| formula | symmetry | method | ΔH_f [eV per atom] |
|---|---|---|---|
| orthorhombic Sc4P3S | Cmmm, No. 65 | r2SCAN+D3(BJ) | -1.93 |
| tetragonal MoCrO6 | P4/mmm, No. 123 | DFT (PBEsol) | -1.60 |